First-principles data

compound; space group; case; method; nearest-neighbor distance of Zn in bulk, q = +2 [Å]; Löwdin charge of Zn in the bulk, charge state +2 [e]
aluminum arsenide AlAs; F-43m, #216; Zn interstitial at the As-core 90° Shockley partial dislocation, Burgers vector 1/6⟨112⟩, line along ⟨110⟩, glide plane (111), core structure: glide set, with the double-period reconstruction, one defect per 16.1 Å of line; DFT-r2SCAN; 2.49; 1.39